With DFT-PBEsol, we obtain for an atomically thin sheet of ScNbS4 (space group P2/m) (N = 2 layers) an electronic density of states near the Fermi level (within about 0.2 eV) of 0.116 states/eV per atom.

With DFT (LDA), we obtain for a (110) surface slab of indium(III) arsenide (ca. 13 Å thick) an electron affinity χ of 4.56 eV.

With PBEsol+D3(BJ), we obtain for the Ga2AlAs3 (100) surface (space group Imm2) (slab thickness = 8.1 Å) an electron affinity χ of 3.95 eV.

Calculations on the (010) surface of InGaSb2 (space group Cm) (5.8 Å film) with DFT-PBEsol yield an E_vac − EF of 4.37 eV.

With DFT (r2SCAN), we obtain for a neutral O interstitial in AlB2-type HfB2 (space group P6/mmm) (24-atom cell, B-rich) (remark: doubtful) a formation energy of 2.09 eV.

Calculations on the Heusler MnCo2Ge (110) surface (slab thickness = 8.0 Å) with PET-OMat-S (machine-learned potential) yield an E_surf of 1.89 J/m².

Calculations on rutile germanium oxide (space group P42/mnm) with DFT-PBEsol yield a lattice parameter a of 4.427 Å and a length of lattice vector c of 2.885 Å. Experiment gives it a = 4.39, c = 2.86 Å (rutile).

With PET-MAD-S 1.6+D3(BJ) (machine-learned potential), we obtain for a sheet of Sb2SSeTe (space group R3m) (3 layers) an energy of cleavage of 0.36 J/m².